DFT results

When HfTe5 (space group P21/m) is calculated with vdW-DF3-opt2, the heat of formation is -0.38 eV per atom.
We ran r2SCAN meta-GGA on Pd$_3$S$_8$ (palladium sulfide) (space group R-3) and found that its heat of formation is -0.23 eV per atom.
When PtO2 (phase not stated) is measured, the formation enthalpy is -134 kJ/mol (298 K). When platinum dioxide (space group Pbcn) is calculated with r2SCAN meta-GGA, the heat of formation is -0.60 eV per atom.
We ran r2SCAN+rVV10 on (NF$_3$)$_2$·HF (space group C2) and found that its heat of formation is -0.76 eV per atom.
When intermetallic Hf$_2$Zr$_3$Pt$_3$ (space group P6$_3$/mcm) is calculated with r2SCAN meta-GGA, the heat of formation is -0.91 eV per atom.
We ran r2SCAN+U on Mg$_3$TiO$_4$ (magnesium titanium oxide) (space group I4/mmm) and found that its heat of formation is -2.85 eV per atom.
When intermetallic CsSnBi (space group Pnma) is calculated with r2SCAN meta-GGA, the heat of formation is -0.37 eV per atom.
When Sc$_3$TiB$_8$ (scandium titanium boride) (space group Cmmm) is calculated with r2SCAN meta-GGA, the heat of formation is -0.81 eV per atom.
We ran r2SCAN meta-GGA on GaV$_2$O$_4$ (gallium vanadium oxide) (space group I4$_1$/amd) and found that its heat of formation is -2.42 eV per atom.
We ran r2SCAN meta-GGA on Ni$_3$GeO$_8$ (space group R-3m) and found that its heat of formation is -1.06 eV per atom.
When Nb$_2$BS MAX phase is calculated with r2SCAN meta-GGA, the heat of formation is -1.02 eV per atom.
When Ba3Zn7O10 (space group Pnnm) is calculated with r2SCAN meta-GGA, the heat of formation is -1.97 eV per atom.
When MgSn$_3$Ge$_4$Te$_8$ (space group R3m) is calculated with r2SCAN+rVV10, the heat of formation is -0.22 eV per atom.
We ran r2SCAN meta-GGA on NdNiSb$_2$ (neodymium nickel antimonide) (space group P4/nmm) and found that its heat of formation is -0.80 eV per atom.
When Cu$_3$Pa$_7$O$_{19}$ (copper protactinium oxide) (space group C2) is calculated with r2SCAN+U, the heat of formation is -3.39 eV per atom.
When PdBeSi (palladium beryllium silicide) (space group P4/nmm) is calculated with DFT-LDA, the heat of formation is -0.29 eV per atom.
We ran r2SCAN meta-GGA on Nb17Mo14O16 (space group P4/mmm) (no spin) and found that its heat of formation is -1.48 eV per atom.
When RbMoSbO$_6$ (space group Ima2) is calculated with r2SCAN meta-GGA, the heat of formation is -1.97 eV per atom.
When YAl$_3$C$_3$ (yttrium aluminum carbide) (space group P6$_3$/mmc) is calculated with HSE06 hybrid DFT, the heat of formation is -0.39 eV per atom.
We ran r2SCAN meta-GGA on TaW$_2$N (tantalum tungsten nitride) (space group P4/nmm) and found that its heat of formation is -0.61 eV per atom.
When La$_3$CoO (lanthanum cobalt oxide) (space group Pnma) is calculated with r2SCAN meta-GGA, the heat of formation is -1.23 eV per atom.
We ran r2SCAN+rVV10 on Tl$_2$In$_2$Ga$_2$Te$_9$ (thallium indium gallium telluride) (space group P-4) and found that its heat of formation is -0.35 eV per atom.
Measurements on Bi2S3 (D5_8 type, Pnma) find a formation enthalpy of -149 kJ/mol (298 K). We ran r2SCAN+D4 on bismuth sulfide (space group R-3m) and found that its heat of formation is -0.42 eV per atom.
When Tl$_2$LaAgTe$_3$ (thallium lanthanum silver telluride) (space group Cmcm) is calculated with r2SCAN meta-GGA, the heat of formation is -0.80 eV per atom.